First-principles data

Calculations on TiSiN2O (Cc) with LDA (remark: doubtful) yield a hole effective mass (harmonic mean over directions) of 2.006 m_e.
Calculations on the (10-10) surface of ScHfSi (P63/mmc) (4.0 Å film) with GGA-PBE yield a work function Φ of 3.0 eV.